First-principles data

GaCBr [P$\bar{3}$m1], lattice parameters set to GaCI values by LDA -> density of electronic states g(E) within roughly 0.2 eV on either side of the Fermi level 0.142 states/eV per atom
BiCu [P63/mmc] by PBE -> density of electronic states g(E) within roughly 0.2 eV on either side of the Fermi level 0.417 states/eV per atom, mean Fermi speed 8.581 10⁵ m/s
TaInS$_2$ [P$\bar{6}$m2], uniaxially strained by +0.5% along [1$\bar{1}$00] by PBE -> density of electronic states g(E) within roughly 0.2 eV on either side of the Fermi level 0.314 states/eV per atom, mean Fermi speed 5.079 10⁵ m/s, E(ε) − E(0) 0.222 meV per atom, uniaxial stress σ (positive in tension) 0.634 GPa
TiFeCoPt [P4mm] by r2SCAN (remark: doubtful) -> density of electronic states g(E) within roughly 0.2 eV on either side of the Fermi level 0.809 states/eV per atom, mean Fermi speed 2.503 10⁵ m/s, spin polarization near the Fermi level -68.63 %, max. atomic spin moment m$_s$ 2.579 Bohr magnetons
Ta$_2$RuN$_3$ [P$\bar{6}$] by LDA -> density of electronic states g(E) within roughly 0.2 eV on either side of the Fermi level 0.617 states/eV per atom
CuInSe2 [R3m], -1% uniaxial strain along [11-20] by PBEsol -> density of electronic states g(E) within roughly 0.2 eV on either side of the Fermi level 0.129 states/eV per atom, E(ε) − E(0) 0.418 meV per atom, uniaxial stress σ (positive in tension) -0.569 GPa
ZrV$_3$Si$_4$ [Pm] by revTPSS -> density of electronic states g(E) within roughly 0.2 eV on either side of the Fermi level 0.757 states/eV per atom
NbMoS4 [P-6m2] by GFN1-xTB (tight binding) -> density of electronic states g(E) within roughly 0.2 eV on either side of the Fermi level 0.743 states/eV per atom
SrBaRhO$_4$ [I4mm] by PBE (remark: doubtful) -> density of electronic states g(E) within roughly 0.2 eV on either side of the Fermi level 0.646 states/eV per atom, max. atomic spin moment m$_s$ 0.000 Bohr magnetons
CsCl-type LaZn [Pm-3m], -3% biaxial strain in the (111) plane by r2SCAN -> density of electronic states g(E) within roughly 0.2 eV on either side of the Fermi level 0.979 states/eV per atom, mean Fermi speed 4.290 10⁵ m/s, E(ε) − E(0) 18.53 meV per atom, average of the two in-plane principal stresses (tension taken as positive) -3.669 GPa
SrNi$_2$Ag$_3$ [P6/mmm], biaxially strained by +1% in the (0001) plane by r2SCAN (remark: doubtful) -> density of electronic states g(E) within roughly 0.2 eV on either side of the Fermi level 0.515 states/eV per atom
Pt3Ni2Ge2Si3 [Cmmm], at 4 GPa by PBE -> density of electronic states g(E) within roughly 0.2 eV on either side of the Fermi level 0.409 states/eV per atom